{"formula": "ordered Hf0.75Ti0.25N", "sg": "Pmmm, orthorhombic", "case": "tungsten on the hafnium site (site 1 of 2), on 1 of 12 sublattice sites", "xc": "optB88-vdW", "D(E) averaged from about 0.4 eV below to about 0.4 eV above EF [states/eV per atom]": 0.344}
{"formula": "Ti4Nb2C3N3", "sg": "Pm, monoclinic", "xc": "PBEsol", "D(E) averaged from about 0.4 eV below to about 0.4 eV above EF [states/eV per atom]": 0.335}